When Hf<sub>5</sub>C<sub>4</sub>N in Immm, #71 is calculated with PBEsol, the bulk modulus K is 256 GPa.
When ordered Be<sub>2</sub>ZnSe<sub>2.5</sub>Te<sub>0.5</sub> in P3m1, #156 is calculated with PET-OMat-S (machine-learned potential), the C44 is 32.04 GPa, the ν<sub>VRH</sub> is 0.247, the polycrystalline longitudinal elastic wave velocity v<sub>l</sub> is 4.886 km/s, the polycrystalline shear wave velocity is 2.831 km/s and the Debye temperature from elastic wave velocities is 342.7 K.
When AgVF<sub>6</sub> in R-3, #148 is calculated with PBEsol, the heat of formation is -2.3 eV/atom.
When SrCd2YTe4 in P2/m is calculated with r2SCAN+SOC, the mean density of states in a window of roughly ±0.2 eV centred on E<sub>F</sub> is 0.503 states/eV per atom.
When a freestanding sheet of TiSSe is calculated with LDA (remark: doubtful), the vacuum work function is 5.6 eV.
When ordered Mg<sub>0.25</sub>Hg<sub>0.5</sub>Zn<sub>0.25</sub>Te in P-4m2, #115 (uniaxially strained by +1% along [001]) is calculated with rVV10, the calculated energy band gap is 0.2 eV.
When HfSnPt<sub>2</sub>Se<sub>8</sub> in P2/m, #10 is calculated with r2SCAN+rVV10, the calculated direct band gap is 0.991 eV.
We ran WC on zinc monoselenide (ZnSe) and found that its calculated energy band gap is 1.2 eV. Measurements on ZnSe (F-43m) find a band gap of 2.6 eV (300 K).
We ran MS0 on Ti<sub>3</sub>AlN<sub>2</sub> MAX phase (remark: doubtful: it includes the strain energy of another functional's geometry) and found that its heat of formation is -1.4 eV/atom.
We ran HSE06 on lithium thioantimonate(III) (Li<sub>3</sub>SbS<sub>3</sub>) in R-3, #148 and found that its calculated direct band gap is 3.047 eV.
We ran TASK on PbGe<sub>2</sub>Si<sub>5</sub> in Pmm2, #25 (under an applied pressure of 6 GPa) (remark: doubtful: so small a gap may close between the k-points) and found that its median photon energy hν for optical transitions is 4.405 eV.
We ran TPSS on Cu3Au-type PdCu<sub>3</sub> and found that its mean density of states in a window of roughly ±0.2 eV centred on E<sub>F</sub> is 0.383 states/eV per atom and its Fermi-surface average of v<sub>F</sub> is 6.910 10⁵ m/s.